monoclinic Cl6 Cr1 Pb2 (P2_1/c) by r²SCAN+U+rVV10 -> mean atomic volume 24.4 Å³/atom
tetragonal Ga2 S4 Sr1 (I422) by DFT-r2SCAN -> mean atomic volume 23.8 Å³/atom
CmTeI (Pmmn) by r²SCAN+rVV10 -> mean atomic volume 39.7 Å³/atom
tetragonal As1 Ga3 La2 Pt4 (P-4m2) by DFT-r2SCAN -> mean atomic volume 19.6 Å³/atom
monoclinic Mo1 S6 V2 (C2/m) by r²SCAN+rVV10 -> mean atomic volume 17.8 Å³/atom
cubic Br12 Cs3 Pu4 (Im-3) by r²SCAN+U -> mean atomic volume 43.0 Å³/atom
tetragonal ordered Hf0.5Ti0.5In0.5Al0.5 (P4mm) by DFT-r2SCAN -> mean atomic volume 18.8 Å³/atom
tetragonal Ag1 Rh3 Zn4 (P4/mmm) by DFT-r2SCAN -> mean atomic volume 13.7 Å³/atom